DFT results

hybrid DFT (HSE06) run on monoclinic LiO2Y finished: total magnetic moment per atom = 0.00 μ_B/atom
r²SCAN+rVV10 run on NH4InBr2 [P-4m2] finished: total magnetic moment per atom = 0.00 μ_B/atom
DFT (r2SCAN) run on hexagonal As2NiY2 [P6_3/mmc] finished: total magnetic moment per atom = 0.00 μ_B/atom
r²SCAN+rVV10 run on half-Heusler MgNiSb [F-43m] finished: total magnetic moment per atom = 0.00 μ_B/atom
r²SCAN+rVV10 run on tetragonal CdCs2GeTe4 [I-42m] finished: total magnetic moment per atom = 0.00 μ_B/atom
DFT (r2SCAN) run on LaAgOF2 [Pnma] finished: total magnetic moment per atom = 0.00 μ_B/atom
DFT (r2SCAN) run on rhombohedral B2BeN2 [R-3m] finished: total magnetic moment per atom = 0.00 μ_B/atom
DFT (r2SCAN) run on trigonal As2P7Sn12 [P-3m1] finished: total magnetic moment per atom = 0.00 μ_B/atom
DFT (r2SCAN) run on Li2Si2O5 [Pbcn] finished: total magnetic moment per atom = 0.00 μ_B/atom
r²SCAN+D4 run on orthorhombic Cl2Si [Cmcm] finished: total magnetic moment per atom = 0.00 μ_B/atom
vdW-DF3-opt2 run on Sn2SeS [Pmc21] finished: total magnetic moment per atom = 0.00 μ_B/atom
DFT (r2SCAN) run on orthorhombic AgCa2Si3 [Fmmm] finished: total magnetic moment per atom = 0.00 μ_B/atom
DFT (PBE) run on cubic CCdHf3 [Pm-3m] finished: total magnetic moment per atom = 0.00 μ_B/atom
DFT (r2SCAN) run on monoclinic COPa [C2/m] finished: total magnetic moment per atom = 0.00 μ_B/atom
r²SCAN+rVV10 run on tetragonal AsCaK [P4/nmm] finished: total magnetic moment per atom = 0.00 μ_B/atom
HSE06+D3 run on orthorhombic NaRbTe [Pnma] finished: total magnetic moment per atom = 0.00 μ_B/atom
HSE06+D3 run on tetragonal Cl4H8N2Pd [P422] finished: total magnetic moment per atom = 0.00 μ_B/atom
DFT (r2SCAN) run on NaGaF4 [Cmc21] finished: total magnetic moment per atom = 0.00 μ_B/atom
DFT (r2SCAN) run on cubic CRh3Y [Pm-3m] finished: total magnetic moment per atom = 0.00 μ_B/atom
hybrid DFT (HSE06) run on HgAlF4 [C2/m] finished: total magnetic moment per atom = 0.00 μ_B/atom
DFT (r2SCAN) run on warwickite BGaMgO4 finished: total magnetic moment per atom = 0.00 μ_B/atom
DFT (r2SCAN) run on TbBiNb2O8 [P2] (remark: 4f moments left out) finished: total magnetic moment per atom = 0.00 μ_B/atom
DFT (r2SCAN) run on orthorhombic Cs2O2 [Immm] finished: total magnetic moment per atom = 0.00 μ_B/atom
DFT (PBEsol) run on tetragonal PdV2 [P4/nmm] finished: total magnetic moment per atom = 0.00 μ_B/atom
r²SCAN+rVV10 run on CsAgTe [Cmce] finished: total magnetic moment per atom = 0.00 μ_B/atom
r²SCAN+rVV10 run on monoclinic Br13Cs2P3Zn10 [Pc] finished: total magnetic moment per atom = 0.00 μ_B/atom
r²SCAN+rVV10 run on TlPbTe2Cl2 [Cmcm] finished: total magnetic moment per atom = 0.00 μ_B/atom
DFT (r2SCAN) run on cubic F3HNa3Rb [Pm-3m] finished: total magnetic moment per atom = 0.00 μ_B/atom
DFT (r2SCAN) run on Cu2ZnSnS4 [I-4] finished: total magnetic moment per atom = 0.00 μ_B/atom
r²SCAN+rVV10 run on orthorhombic Br2N2NbTa [Pmm2] finished: total magnetic moment per atom = 0.00 μ_B/atom
DFT (PBEsol) run on Mg2ZnGa [Fm-3m] finished: total magnetic moment per atom = 0.00 μ_B/atom
DFT (r2SCAN) run on orthorhombic B2CoNb [Pnma] finished: total magnetic moment per atom = 0.00 μ_B/atom